Q: What does r2SCAN give for Ru2Si on 6H-SiC(0001)?
A: The interface energy E_int is 1.55 J/m2.

Q: What does r²SCAN+rVV10 give for bilayer CdCl(OH)?
A: The tangential stiffness is 12.3 GPa/nm and the z_min(upper-layer nuclei) − z_max(lower-layer nuclei) is 1.956 Å.

Task: estimate the r²SCAN with hybrid band edges result for the a-Hf0.8Ba0.2O1.8/4H-SiC heterojunction (remark: a learned potential made the glass; this method failed a lab check: barrier for electrons).
Answer: conduction band offset (CBO, Hf0.8Ba0.2O1.8 relative to 4H-SiC) 0.825 eV

Task: estimate the r²SCAN+rVV10 with HSE06 band edges result for a cubic Ge(100)/monoclinic As2Te3(100) junction.
Answer: valence band step from As2Te3 to Ge 0.49 eV and conduction band step from As2Te3 to Ge 0.49 eV

Task: estimate the r2SCAN result for a crystalline Zr3WN4 gate electrode on a-ZrO2 (remark: a learned potential made the glass).
Answer: work function of the separated electrode 2.684 eV and unrelaxed interfacial separation energy per unit area 2.685 J/m2

Task: estimate the r²SCAN+rVV10 result for P-4m2 AlInP2(100) [zincblende (110)] on P-3m1 CaMg2Sb2(0001).
Answer: work of separation 0.88 J/m2, closest atomic contact across the interface 2.49 Å and interfacial dipole energy 1.04 eV

Task: estimate the r²SCAN+rVV10 with HSE06 band edges result for 1L-HfSSe/1L-MoSe2.
Answer: conduction band step from MoSe2 to HfSSe -0.939 eV

Task: estimate the r²SCAN+rVV10 with HSE06 band edges result for 1L-SnS2/1L-WS2.
Answer: conduction band step from WS2 to SnS2 -1.108 eV